Formula & Symmetry & Functional & Energy of mixing ΔE$_{mix}$ (reference states: Al$_{4}$BSb$_{5}$ and Al$_{4}$BAs$_{5}$, both in space group Imm2) [meV/atom] \\
\hline
Al$_{4}$BSb$_{2}$As$_{3}$ & Imm2 & DFT-PBEsol & 34.78 \\